- Cu₂ZrSeS₂ (space group C2/m): DFT (r2SCAN) hole effective mass along [010] 0.40 m0, hole effective mass along a direction 10° from [101] 2.0 m0, hole effective mass at 25 degrees from the crystallographic c direction 4.9 m0
- Mo₂CrSi₆ (space group C222): DFT (r2SCAN) hole effective mass along [010] 0.45 m0, m_h* (∥ c) 0.45 m0, hole mass along the a-axis 0.53 m0
- BaLa₂S₄ (space group Cmcm): r2SCAN+rVV10 m_h* (∥ c) 0.82 m0, hole mass along the a-axis 6.3 m0, hole effective mass along [010] 9.0 m0
- Mn₃Fe₂W(PO₄)₆ (space group P1): r2SCAN+U hole effective mass along a direction 17° from [101] 4.2 m0, effective hole mass at 17 degrees from the direction perpendicular to the a–c plane 7.7 m0, hole effective mass along a direction 4° from [101̄] 32 m0
- Na₂PbHgCl₆ (space group R3): r2SCAN+rVV10 ab-plane hole mass 2.2 m0, m_h* (∥ c) 1.5 m0
- YbBi₂O₄I (space group P4/mmm): DFT (r2SCAN) ab-plane hole mass 0.50 m0
- NH₄Ni(HCO₂)Cl₂ (space group C2/c): r2SCAN+U+rVV10 hole effective mass along [010] 1.1 m0, hole effective mass along a direction 3° from [101̄] 1.4 m0, hole effective mass along a direction 3° from [101] 11 m0
- Sr6FeN5 (space group P63/mcm): DFT (r2SCAN) ab-plane hole mass 3.9 m0
- BaAg₂SiSe₄ (space group I4̄2m): r2SCAN+rVV10 ab-plane hole mass 0.37 m0, m_h* (∥ c) 0.68 m0
- Ba₃CaGe₂ (space group Ibam): DFT (r2SCAN) m_h* (∥ c) 0.33 m0, hole mass along the a-axis 0.38 m0, hole effective mass along [010] 1.4 m0
- BaF₃ (space group P2₁/m): DFT (r2SCAN) hole effective mass along [010] 6.7 m0, [101̄] hole mass 7.5 m0, hole effective mass along a direction 21° from [101] 18 m0
- Rb4GeSiSe6 (space group Cm): r2SCAN+rVV10 hole effective mass along [010] 1.6 m0, hole effective mass at 2° from the normal to the ab plane 2.0 m0, effective hole mass along a direction 2° from the a axis 4.4 m0
- Sr2GaSbTe5 (space group Cmc21): r2SCAN+rVV10 hole mass along the a-axis 0.27 m0, m_h* (∥ c) 0.32 m0, hole effective mass along [010] 1.6 m0
- C₁₆H₂₀O₂S (space group P1̄): r2SCAN+rVV10 hole effective mass along a direction 4° from [011̄] 9.0 m0
- K₂VF₅·H₂O (space group C2/c): r2SCAN+U hole mass along the a-axis 39 m0, hole effective mass along [010] 46 m0
- LiHfO(PO4) (space group C2/c): DFT (r2SCAN) m_h* (∥ c) 0.28 m0
- CsAgBr₂ (space group P4/nmm): r2SCAN+rVV10 ab-plane hole mass 0.71 m0
- MgAl₂Te₄ (space group I4̄2m): r2SCAN+rVV10 ab-plane hole mass 0.54 m0, m_h* (∥ c) 1.4 m0
- Li₃TaO₄ (space group P2/c): DFT (r2SCAN) effective hole mass along a direction tilted 4° from the normal to the b–c plane 1.4 m0, hole effective mass at 4 degrees from the crystallographic c direction 4.2 m0, hole effective mass along [010] 8.8 m0
- Na₃Tl₃CaCl₈ (space group R3̄m): r2SCAN+rVV10 ab-plane hole mass 2.8 m0, m_h* (∥ c) 0.46 m0
- Cs₂GeP₄O₁₃ (space group P1̄): DFT (r2SCAN) effective hole mass along a direction 5° from the a axis 19 m0
- BaSmCuSe₂S (space group Cmcm): r2SCAN+rVV10 hole mass along the a-axis 0.46 m0, hole effective mass along [010] 1.1 m0, m_h* (∥ c) 1.6 m0
- Cm₂SeCl₄ (space group C2/c): r2SCAN+rVV10 m_h* (∥ c) 0.69 m0, hole effective mass along [010] 27 m0, hole effective mass along a* 37 m0
- CaAg₂GeF₈ (space group P2/m): DFT (r2SCAN) hole effective mass along [010] 5.1 m0, hole effective mass along a direction 16° from [101] 42 m0